{"compound": "NiAs-type VP", "space_group": "P63/mmc", "system": "(10-10) surface, 13.6 Å film", "method": "DFT (PBE)", "specific surface energy [J m-2]": 1.61}
{"compound": "Li2MnO2", "space_group": "P-3m1", "system": "(0001) surface, 5.2 Å film", "method": "SevenNet-l3i5 (machine-learned potential)", "specific surface energy [J m-2]": 0.53}
{"compound": "MnPdTe2", "space_group": "P-3m1", "system": "(10-10) surface, 14.3 Å film", "method": "DFT-LDA", "remark": "doubtful: it includes the strain energy of another functional's geometry", "specific surface energy [J m-2]": 0.67}
{"compound": "L12 MgAg3", "space_group": "Pm-3m", "system": "(111) surface, 7.1 Å film", "method": "revPBE", "remark": "doubtful: it includes the strain energy of another functional's geometry", "specific surface energy [J m-2]": 0.62}
{"compound": "monoclinic ordered Hf0.5Ti0.5GeSi(100) surface", "space_group": "C2", "system": "6.5 Å thin film", "method": "DFT (PBEsol)", "specific surface energy [J m-2]": 1.80}
{"compound": "NaCl-type SnSe(001) surface", "system": "14.9 Å thin film", "method": "DFT (PBEsol)", "specific surface energy [J m-2]": 0.25}
{"compound": "perovskite NaSbO3(100) surface", "system": "11.0 Å thin film", "method": "DFT (PBEsol)", "specific surface energy [J m-2]": 1.22}
{"compound": "trigonal CoNi2Al3(10-10) surface", "space_group": "P-3m1", "system": "7.0 Å thin film", "method": "MACE-MPA-0 (machine-learned potential)", "specific surface energy [J m-2]": 1.95}
{"compound": "trigonal AgCu(11-20) surface", "space_group": "P3m1", "system": "6.9 Å thin film", "method": "r2SCAN meta-GGA", "remark": "doubtful: it includes the strain energy of another functional's geometry", "specific surface energy [J m-2]": 1.12}
{"compound": "VFeSb", "space_group": "F-43m", "system": "(110) surface, 6.1 Å film", "method": "DFT (PBEsol)", "remark": "doubtful", "specific surface energy [J m-2]": 2.20}
{"compound": "hexagonal HfWN2(11-20) surface", "space_group": "P-6m2", "system": "7.3 Å thin film", "method": "r2SCAN meta-GGA", "specific surface energy [J m-2]": 2.67}
{"compound": "tetragonal TiNbO4(100) surface", "space_group": "I-4m2", "system": "5.9 Å thin film", "method": "BLYP", "remark": "doubtful: it includes the strain energy of another functional's geometry", "specific surface energy [J m-2]": 0.62}
{"compound": "orthorhombic Co4Cu(001) surface", "space_group": "Immm", "system": "6.1 Å thin film", "method": "DFT (PBE)", "remark": "doubtful: it includes the strain energy of another functional's geometry", "specific surface energy [J m-2]": 2.82}
{"compound": "pyrite-type PdSe2(010) surface", "system": "6.3 Å thin film", "method": "PET-OMat-S (machine-learned potential)", "specific surface energy [J m-2]": 0.18}
{"compound": "cubic MnAu2Al(110) surface", "space_group": "Fm-3m", "system": "6.8 Å thin film", "method": "DFT-LDA", "remark": "doubtful: it includes the strain energy of another functional's geometry", "specific surface energy [J m-2]": 1.62}
{"compound": "trigonal PtNiAl3(11-20) surface", "space_group": "P3m1", "system": "8.3 Å thin film", "method": "MACE-MPA-0 (machine-learned potential)", "specific surface energy [J m-2]": 1.40}
{"compound": "tetragonal Ti2Ni2In(100) surface", "space_group": "P42/mnm", "system": "6.8 Å thin film", "method": "DFT (PBEsol)", "specific surface energy [J m-2]": 2.17}
{"compound": "hexagonal AuAg3(0001) surface", "space_group": "P63/mmc", "system": "4.8 Å thin film", "method": "EAM (force field)", "specific surface energy [J m-2]": 0.93}
{"compound": "tetragonal Na5SrCaP3(100) surface", "space_group": "I-4m2", "system": "7.4 Å thin film", "method": "DFT (PBEsol)", "remark": "doubtful: it includes the strain energy of another functional's geometry", "specific surface energy [J m-2]": 0.61}
{"compound": "monoclinic BaPSe3(010) surface", "space_group": "P21/c", "system": "12.2 Å thin film", "method": "MACE-MPA-0+D3(BJ) (machine-learned potential)", "specific surface energy [J m-2]": 0.54}
{"compound": "columbite-type SnO2(010) surface", "system": "8.7 Å thin film", "method": "PET-MAD-S 1.6 (machine-learned potential)", "specific surface energy [J m-2]": 1.60}
{"compound": "rhombohedral ordered InP0.4As0.6(11-20) surface", "space_group": "R3m", "system": "6.5 Å thin film", "method": "PET-MAD-S 1.6+D3(BJ) (machine-learned potential)", "specific surface energy [J m-2]": 0.80}
{"compound": "orthorhombic ordered W0.5Mo0.5(100) surface", "space_group": "Cmmm", "system": "11.1 Å thin film", "method": "rVV10", "remark": "doubtful: it includes the strain energy of another functional's geometry", "specific surface energy [J m-2]": 3.88}
{"compound": "RuIrSi4", "space_group": "R-3m", "system": "(11-20) surface, 7.6 Å film", "method": "optB88-vdW", "remark": "doubtful: it includes the strain energy of another functional's geometry", "specific surface energy [J m-2]": 1.46}
{"compound": "NiAs-type PtSn(11-20) surface", "system": "6.2 Å thin film", "method": "DFT (PBEsol)", "specific surface energy [J m-2]": 1.20}
{"compound": "trigonal Ga3AsSb2(11-20) surface", "space_group": "P3m1", "system": "4.3 Å thin film", "method": "r²SCAN+D4", "remark": "doubtful: it includes the strain energy of another functional's geometry", "specific surface energy [J m-2]": 0.54}
{"compound": "orthorhombic Al2GaP2As(010) surface", "space_group": "Imm2", "system": "17.6 Å thin film", "method": "PBEsol+D3(BJ)", "remark": "doubtful: it includes the strain energy of another functional's geometry", "specific surface energy [J m-2]": 1.29}
{"compound": "α-Zr", "space_group": "P63/mmc", "system": "(0001) surface, 15.5 Å film", "method": "PET-OMat-S (machine-learned potential)", "specific surface energy [J m-2]": 1.83, "observed": "Zr (α (hcp), P63/mmc): mean surface energy = 1.9 J/m²"}
{"compound": "orthorhombic RuNi2Si6(110) surface", "space_group": "Immm", "system": "12.7 Å thin film", "method": "DFT (PBE)", "specific surface energy [J m-2]": 1.11}
{"compound": "KY2AgO4", "space_group": "C2/m", "system": "(010) surface, 8.6 Å film", "method": "DFT (PBE)", "remark": "doubtful: it includes the strain energy of another functional's geometry", "specific surface energy [J m-2]": 1.03}
{"compound": "hcp Mn", "space_group": "P63/mmc", "system": "(0001) surface, 8.0 Å film", "method": "MEAM (force field)", "specific surface energy [J m-2]": 1.35}
{"compound": "RuNiAl2", "space_group": "P4/mmm", "system": "(110) surface, 6.3 Å film", "method": "r2SCAN meta-GGA", "remark": "doubtful: it includes the strain energy of another functional's geometry", "specific surface energy [J m-2]": 2.12}